RPBE//rev-vdW-DF2 run on Mo(C6H6)2* dissociation into Mo(C6H6)* and C6H6* on Mo(110) (remark: this method puts whole depositions too far uphill) finished: reaction energy (each species adsorbed separately) = -2.46 eV
rev-vdW-DF2 run on Ru(CH3)(CO)2* dissociation into Ru(CO)2* and CH3* on Ru(0001) (remark: this method missed its lab check; no saddle, as the path falls straight to the products) finished: energy of the proposed path's top above the adsorbed reactant = 0.59 eV
harmonic transition-state theory on rev-vdW-DF2 run on bond scission in CHOH* to give CH* and OH* on the N-terminated ε-TaN(10-11) slab (remark: this method missed its lab check on barriers) finished: log10 of the forward rate constant in s⁻¹ (200 °C) = 13.0, log10 of the forward rate constant in s⁻¹ (300 °C) = 13.0, log10 of the forward rate constant in s⁻¹ (400 °C) = 13.0, log10 of the backward rate constant in s⁻¹ (300 °C, per site at unit coverages) = -7.6
HSE06 ΔSCF on r2SCAN+rVV10 geometries run on low-cristobalite SiO2 (101) facet terminated by single silanols at 4.9/nm², C atom (bonded to H, O and 2 C) of intact adsorbed AlMe2(OiPr), areal coverage of 0.61 per square nanometer (remark: not checked against measurements) finished: core-level C 1s binding-energy shift (relative to C bonded to H, O and 2 C in gaseous AlMe2(OiPr)) = -0.10 eV
LAK on r2SCAN geometries run on amorphous InGaZnO4 of low density (4.75 g/cm³), Zn atom (bonded to 4 O; 3.73 Å from the defect) at an O vacancy (charge 0; the missing O was bonded to 2 Ga and 1 Zn; nearest metals Ga at 2.1 Å, Ga at 2.4 Å, Zn at 2.6 Å, In at 3.6 Å and In at 3.6 Å) (remark: such values missed their lab check; a learned potential made the glass) finished: quadrupole coupling C_Q of ⁶⁷Zn = -29.3 MHz
RPBE//rev-vdW-DF2 run on the reaction NH* + O* → OH* + N* on Si-terminated TaSi2(10-12) (remark: not checked against measurements; the surface itself rearranges) finished: reaction energy (each species adsorbed separately) = 0.86 eV
RPBE at r2SCAN's lattice run on 4H-SiC (space group P63mc), Mg on Si's site next to interstitial H, 4H polytype, charge 0, C1 but nearly Cs symmetry, local vibrational mode: the highest of 3, mainly a stretch of C-H (remark: rough, as the stretch pulls hard on its neighbours) finished: harmonic wavenumber (96-site cell, one k-point) = 2967 cm-1
r2SCAN on r2SCAN+rVV10 geometries run on hydroxylated (-111) face of monoclinic-phase HfO2 bearing 2.3 terminal and 2.3 bridging OH groups per square nanometer, N atom (bonded to 2 C and Hf, and to Hf of the surface; one of 2 alike) of intact adsorbed Hf(NEtMe)4, areal coverage of 0.76 per square nanometer finished: Bader charge of N (ground state) = -1.26 e, Bader charge of N (with the core hole, counting its charge) = -1.20 e, adsorbate's gain of Bader electrons with the core hole (which overstates the charge transfer) = 0.20, range of the initial-state N 1s shifts over the like atoms (highest less lowest) = 0.22 eV